Calculated properties

Formula, Case, Functional, Remark, Log10 of the uptake rate on Cu(111) over that on hydroxylated SiC (150 °C)
"bare Cu(111) versus 4H-SiC(0001), with one OH on each top Si atom", "initial uptake of tetrakis(tert-butoxo)hafnium with no inhibitor, precursor pressure of 10 Pa", transition-state theory on rev-vdW-DF2//r2SCAN+rVV10 (no better than guessing on published processes), "this method missed its lab check on sticking probabilities; first steps on ideal surfaces, not a film's selectivity; this approach missed its lab check on selectivity", 5.8